Computed values

With r²SCAN, we obtain for Ir2ZrAl(211) in P4/mmm a work function Φ of 4.29 eV.